DFT results

compound, theory, remark, reaction energy (each species adsorbed separately) [eV]
the reaction Al(CH3CH(CH2)CH3)2Cl* → Al(CH3CH(CH2)CH3)2* + Cl* on Al-terminated γ-TiAl(110), r²SCAN+rVV10//rev-vdW-DF2, this method puts whole depositions too far uphill; the slab's lower magnetic state isn't used, 0.20